Computed values

isolated Ru adatom on one Zn layer pseudomorphic with Cu(100); transition-state theory on r2SCAN+rVV10 (remark: not checked against measurements; a lower site may have been missed; the adatom is metastable, as it's lower once it enters or rearranges the surface; the adatom is partly embedded, or the surface buckles under it; functionals disagree on its spin; the added element's arrangement is assumed); rate per path of hopping in the easiest direction (25 °C): 79 s⁻¹; rate per path of hopping in the easiest direction (100 °C): 11000 s⁻¹; rate per path of hopping in the easiest direction (250 °C): 3e+06 s⁻¹; rate per path of hopping in the easiest direction (400 °C): 6.8e+07 s⁻¹
a single Ni adatom on monolayer 1T-HfSe2; transition-state theory on PBEsol with r2SCAN+rVV10's prefactor (remark: the same calculation in r2SCAN+rVV10 missed its lab check on barriers); rate per path of hopping in the easiest direction (25 °C): 1.1e-05 s⁻¹; rate per path of hopping in the easiest direction (100 °C): 0.037 s⁻¹; rate per path of hopping in the easiest direction (250 °C): 380 s⁻¹; rate per path of hopping in the easiest direction (400 °C): 63000 s⁻¹
a single Pd adatom on monolayer MoSe2; transition-state theory on rev-vdW-DF2 with r2SCAN+rVV10's prefactor (remark: the same calculation in r2SCAN+rVV10 missed its lab check on barriers); rate per path of hopping in the easiest direction (25 °C): 3.3e+06 s⁻¹; rate per path of hopping in the easiest direction (100 °C): 5.6e+07 s⁻¹; rate per path of hopping in the easiest direction (250 °C): 1.5e+09 s⁻¹; rate per path of hopping in the easiest direction (400 °C): 8.8e+09 s⁻¹
F adatom on Rh(100); transition-state theory on r2SCAN+rVV10 (remark: this method missed its lab check on barriers; the program warned about an electronic state); rate per path of hopping in the easiest direction (25 °C): 2.3e+10 s⁻¹; rate per path of hopping in the easiest direction (100 °C): 7.2e+10 s⁻¹; rate per path of hopping in the easiest direction (250 °C): 2.6e+11 s⁻¹
S adatom on Ta(100); transition-state theory on PBEsol with r2SCAN+rVV10's prefactor (remark: the same calculation in r2SCAN+rVV10 missed its lab check on barriers); rate per path of hopping in the easiest direction (25 °C): 4.7e-13 s⁻¹; rate per path of hopping in the easiest direction (100 °C): 5.3e-08 s⁻¹; rate per path of hopping in the easiest direction (250 °C): 0.031 s⁻¹; rate per path of hopping in the easiest direction (400 °C): 49 s⁻¹
Zn adatom on W(110); transition-state theory on RPBE with r2SCAN+rVV10's prefactor (remark: the same calculation in r2SCAN+rVV10 missed its lab check on barriers); rate per path of hopping in the easiest direction (25 °C): 4.7e+08 s⁻¹; rate per path of hopping in the easiest direction (100 °C): 2.5e+09 s⁻¹; rate per path of hopping in the easiest direction (250 °C): 1.7e+10 s⁻¹; rate per path of hopping in the easiest direction (400 °C): 5e+10 s⁻¹